DFT results

GaN, silicon replacing gallium complexed with interstitial nitrogen (Si_Ga–N_i), charge +1, spin 1/2, about Cs symmetry, nucleus: N with 1 N at 1.35 Å and 2 Ga at 1.90 Å, part of the defect and with the most spin
functional: r2SCAN on HSE06 geometries
¹⁴N quadrupole coupling constant e²qQ/h: -3.49 MHz
integrated spin magnetization in the atom's Voronoi volume: 0.662 electrons